When (Zn, Zr)-codoped w-GaN with Zn on 16.7% and Zr on 16.7% of cation sites ((0001) film, biaxial strain ε = 0%, one Ga32Zn8Zr8N48 quasirandom cell, no domain walls) is calculated with LDA (remark: the same calculation in r2SCAN+rVV10 missed its lab check), the out-of-plane d33,f of a substrate-clamped film is 7.27 pm/V.

When Pca2₁ ZrO2 with Ge on 12.5% of the cation sites, clustered on neighbouring sites (fully relaxed Zr28Ge4O64 supercell, single-domain, x_1 along the long axis and x_3 along P, with P referenced to fluorite) is calculated with r2SCAN+rVV10 (remark: not checked against measurements), the effective piezoelectric coefficient d33,f of a clamped film along c is -5.28 pm/V.